Calculated properties

Crystal; Case; Method; Remark; C 1s BE (vs. E_vac of the adsorbate-free surface, one-point calibration to experiment) [eV]
silanol-terminated SiO2 (α-cristobalite, (101) face) with 4.9 single ≡Si–OH sites per nm²; "C atom (in CH3; bonded to 3 H, and to O of the surface) of reacted CH2 (turned into CH3 (with H from the slab, on O)), coverage 0.61 per nm²"; HSE06 ΔSCF on r2SCAN+rVV10 geometries; "its lab check passed, but had no case like this; other products may be lower"; 292.41